DFT results

crystal & space group & method & result \\
\hline
Cu1 O4 P1 & P21/c & r2SCAN meta-GGA & 3d orbital population per Cu atom (occupied states) 9.0; occupied Cu 3d band centre relative to the VBM -2.75 eV; 3p orbital population per P atom (occupied states) 1.0; occupied P 3p band centre relative to the VBM -5.40 eV; 2p orbital population per O atom (occupied states) 5.0; occupied O 2p band centre relative to the VBM -3.27 eV \\
Ba1 Ge1 Mg2 Si1 & I4mm & r2SCAN meta-GGA & 5p orbital population per Ba atom (occupied states) 6.0; E_F-referenced center of mass of the occupied Ba 5p partial DOS -13.98 eV; 4s orbital population per Ge atom (occupied states) 1.6; E_F-referenced center of mass of the occupied Ge 4s partial DOS -8.69 eV; 4p orbital population per Ge atom (occupied states) 4.1; E_F-referenced center of mass of the occupied Ge 4p partial DOS -2.44 eV \\
MgZr(PO4)2·4H2O & P-1 & r2SCAN meta-GGA & 4d orbital population per Zr atom (occupied states) 1.7; occupied Zr 4d band centre relative to the VBM -3.76 eV; 1s orbital population per H atom (occupied states) 0.4; occupied H 1s band centre relative to the VBM -6.87 eV; 3p orbital population per P atom (occupied states) 1.0; occupied P 3p band centre relative to the VBM -4.76 eV \\
C4H6FN3Zn & I-42d & r2SCAN+rVV10 & 1s orbital population per H atom (occupied states) 0.6; occupied H 1s band centre relative to the VBM -4.44 eV; 2p orbital population per F atom (occupied states) 5.8; occupied F 2p band centre relative to the VBM -2.76 eV \\
Lu1 O6 Ru1 Sr2 & P21/c & r2SCAN meta-GGA & 2p orbital population per O atom (occupied states) 5.0; occupied O 2p band centre relative to the VBM -2.62 eV \\
PbZrO3 & Pba2 & r2SCAN meta-GGA & 2p orbital population per O atom (occupied states) 4.9; occupied O 2p band centre relative to the VBM -2.06 eV \\
CuNiAsS2 & Cmc21 & r2SCAN meta-GGA & 4p orbital population per As atom (occupied states) 3.2; E_F-referenced center of mass of the occupied As 4p partial DOS -4.29 eV; 3p orbital population per S atom (occupied states) 4.7; E_F-referenced center of mass of the occupied S 3p partial DOS -4.14 eV \\
Ga1 Ge2 Ta5 & I4/mcm & r2SCAN meta-GGA & 5d orbital population per Ta atom (occupied states) 4.1; E_F-referenced center of mass of the occupied Ta 5d partial DOS -2.41 eV; 4s orbital population per Ga atom (occupied states) 1.0; E_F-referenced center of mass of the occupied Ga 4s partial DOS -7.74 eV; 4p orbital population per Ga atom (occupied states) 2.4; E_F-referenced center of mass of the occupied Ga 4p partial DOS -3.75 eV \\
Al1 Pt12 Sn3 & P4/mmm & r2SCAN meta-GGA & 5p orbital population per Sn atom (occupied states) 2.5; E_F-referenced center of mass of the occupied Sn 5p partial DOS -5.44 eV \\
La3 O1 Zn1 & Imma & r2SCAN+rVV10 & 5d orbital population per La atom (occupied states) 2.2; E_F-referenced center of mass of the occupied La 5d partial DOS -1.55 eV; 4f orbital population per La atom (occupied states) 0.1; E_F-referenced center of mass of the occupied La 4f partial DOS -2.19 eV; 3d orbital population per Zn atom (occupied states) 9.9; E_F-referenced center of mass of the occupied Zn 3d partial DOS -6.92 eV \\
Ni4 P6 Sr1 & C2/c & r2SCAN meta-GGA & 3d orbital population per Ni atom (occupied states) 8.8; occupied Ni 3d band centre relative to the VBM -2.34 eV; 3p orbital population per P atom (occupied states) 3.7; occupied P 3p band centre relative to the VBM -3.98 eV \\
Au4 Mg6 Sr1 & P-6m2 & r2SCAN meta-GGA & 5d orbital population per Au atom (occupied states) 9.8; E_F-referenced center of mass of the occupied Au 5d partial DOS -5.04 eV \\
F3 K1 Mn1 O3 P1 & P21/c & r2SCAN+U & 3p orbital population per K atom (occupied states) 6.0; occupied K 3p band centre relative to the VBM -11.45 eV; 3d orbital population per Mn atom (occupied states) 4.8; occupied Mn 3d band centre relative to the VBM -3.74 eV; 3p orbital population per P atom (occupied states) 1.0; occupied P 3p band centre relative to the VBM -5.92 eV \\
Ba2 Ga6 Ir1 Ni1 & R-3m & r2SCAN meta-GGA & 4s orbital population per Ga atom (occupied states) 1.2; E_F-referenced center of mass of the occupied Ga 4s partial DOS -6.59 eV; 4p orbital population per Ga atom (occupied states) 2.3; E_F-referenced center of mass of the occupied Ga 4p partial DOS -3.27 eV \\
In1 La3 Si1 & Fmm2 & r2SCAN meta-GGA & 5d orbital population per La atom (occupied states) 2.1; E_F-referenced center of mass of the occupied La 5d partial DOS -1.56 eV; 4f orbital population per La atom (occupied states) 0.1; E_F-referenced center of mass of the occupied La 4f partial DOS -1.08 eV; 5s orbital population per In atom (occupied states) 1.2; E_F-referenced center of mass of the occupied In 5s partial DOS -5.33 eV \\
B2 Br3 C3 Ce6 & P2/m & r2SCAN meta-GGA & 2p orbital population per C atom (occupied states) 3.1; E_F-referenced center of mass of the occupied C 2p partial DOS -2.68 eV; 4p orbital population per Br atom (occupied states) 5.3; E_F-referenced center of mass of the occupied Br 4p partial DOS -5.74 eV \\
Cu3 Ga1 Pd4 & I4/mmm & r2SCAN meta-GGA & 4d orbital population per Pd atom (occupied states) 9.4; E_F-referenced center of mass of the occupied Pd 4d partial DOS -3.23 eV; 3d orbital population per Cu atom (occupied states) 9.8; E_F-referenced center of mass of the occupied Cu 3d partial DOS -2.35 eV; 4s orbital population per Ga atom (occupied states) 1.2; E_F-referenced center of mass of the occupied Ga 4s partial DOS -7.30 eV \\
Ca1 Ga1 Ge1 Pd2 & P4/nmm & r2SCAN meta-GGA & 4d orbital population per Pd atom (occupied states) 9.3; E_F-referenced center of mass of the occupied Pd 4d partial DOS -3.63 eV; 4s orbital population per Ga atom (occupied states) 1.2; E_F-referenced center of mass of the occupied Ga 4s partial DOS -6.50 eV; 4p orbital population per Ga atom (occupied states) 2.3; E_F-referenced center of mass of the occupied Ga 4p partial DOS -3.06 eV \\
C7H7BN2O & P21/c & r2SCAN+rVV10 & 2p orbital population per O atom (occupied states) 4.9; occupied O 2p band centre relative to the VBM -4.61 eV; 2p orbital population per N atom (occupied states) 3.5; occupied N 2p band centre relative to the VBM -5.10 eV \\
Cu1 Ir1 Zr4 & I422 & r2SCAN meta-GGA & 4d orbital population per Zr atom (occupied states) 3.1; E_F-referenced center of mass of the occupied Zr 4d partial DOS -1.58 eV; 5d orbital population per Ir atom (occupied states) 8.0; E_F-referenced center of mass of the occupied Ir 5d partial DOS -3.33 eV; 3d orbital population per Cu atom (occupied states) 9.6; E_F-referenced center of mass of the occupied Cu 3d partial DOS -3.71 eV \\
O8 Pd1 Rb1 S2 & P-1 & r2SCAN meta-GGA & 2p orbital population per O atom (occupied states) 4.8; occupied O 2p band centre relative to the VBM -3.24 eV \\
Co1 Ga1 Ru1 Ta1 & F-43m & r2SCAN meta-GGA & 5d orbital population per Ta atom (occupied states) 3.9; E_F-referenced center of mass of the occupied Ta 5d partial DOS -3.36 eV; 3d orbital population per Co atom (occupied states) 7.8; E_F-referenced center of mass of the occupied Co 3d partial DOS -2.52 eV; 4d orbital population per Ru atom (occupied states) 7.4; E_F-referenced center of mass of the occupied Ru 4d partial DOS -3.02 eV \\
CsKCa2Bi2 & P4mm & r2SCAN+rVV10 & 6p orbital population per Bi atom (occupied states) 4.9; occupied Bi 6p band centre relative to the VBM -0.53 eV \\
In1 La6 Sb2 Te3 & C2/m & r2SCAN+rVV10 & 5d orbital population per La atom (occupied states) 2.1; E_F-referenced center of mass of the occupied La 5d partial DOS -2.47 eV; 4f orbital population per La atom (occupied states) 0.1; E_F-referenced center of mass of the occupied La 4f partial DOS -1.93 eV; 5s orbital population per In atom (occupied states) 1.2; E_F-referenced center of mass of the occupied In 5s partial DOS -4.97 eV \\